First-principles data

At the DFT (LDA) level, the Mg_Li defect in ordered K₂.₅Li₀.₅Sb in R3̄m (1 of 4 replaced) (remark: doubtful: it includes the strain energy of another functional's geometry) shows a substitution energy E_sub of 0.99 eV.
According to DFT-PBEsol, the Mg_Mn⁰ defect in Mg₂MnPd₃ in P3̄m1 (36 atoms per supercell) (remark: not the ground state) has an electronic DOS in a window of about ±0.4 eV centered on the Fermi energy of 0.443 states/eV per atom, a spin polarization around the Fermi energy of -19.67 %, a total spin moment ms of the cell of 21.72 μB and a largest on-site spin moment of 3.942 μB.
At the DFT-r2SCAN level, the Si_Sb defect in K₄Cu₂SbBi in Amm2 (1 of 4 replaced) shows a unit-cell edge length a of 6.332 Å, a b-axis lattice constant of 10.56 Å, a lattice constant c of 7.893 Å, a ⟨d⟩ from the doped site to its 2 NNs of 2.260 Å and a change in average atomic volume of -0.922 %.
At the DFT-PBEsol level, BaSrNi₂Zn₂Ge₄ in C222 shows a bulk modulus K of 76 GPa.
At the DFT-PBEsol level, the Ge_Sn defect in HgSnAs₂ in I4̄2d (1 of 8 replaced) shows a substitution energy E_sub of 0.20 eV.
At the DFT-PBEsol level, the V_Zn⁰ defect (site 2 of 2) in BeHg₃Zn₂Te₆ in Cm (36 atoms per supercell) shows a calculated largest spacing between adjacent energy levels near the Fermi level of 0.396 eV and a calculated ε(lowest unoccupied) − ε(highest occupied) of 0.000 eV.
According to DFT-HSE06, the V_Mo⁰ defect (site 3 of 4) in W₂Mo₇Pt₃ in Pm (24-atom supercell, referenced to the pure elements) (remark: doubtful: it includes the strain energy of another functional's geometry) has an E_f of 2.65 eV.
At the DFT-HSE06 level, Rh₅Zn₄Si in P4/mmm (remark: doubtful: it includes the strain energy of another functional's geometry) shows a heat of formation of -0.70 eV atom⁻¹.
At the DFT-r2SCAN level, the (110) surface plane of post-perovskite NaCoF₃ (film thickness 11.4 Å) shows an E_surf of 0.74 J/m².
According to WC, La6As3Bi2Sb in C2/m (remark: doubtful: it includes the strain energy of another functional's geometry) has a heat of formation of -1.28 eV atom⁻¹.
According to DFT-HSE06, the V_Pb⁰ defect (site 2 of 4) in Pb₇SnSe₈ in P1̄ (32 atoms per supercell) has a calculated largest spacing between adjacent energy levels near the Fermi level of 0.574 eV and a calculated ε(lowest unoccupied) − ε(highest occupied) of 0.574 eV.
At the DFT-PBEsol level, a (001) thin film of Pt₆Ni₂Al (thickness: approx. 8 Å, indexing: ordered cell, substitution: Ir for outermost Pt) shows an electronic DOS in a window of about ±0.2 eV centered on the Fermi energy of 1.526 states/eV per atom, a spin polarization around the Fermi energy of -8.02 % and a largest on-site spin moment of 0.195 μB.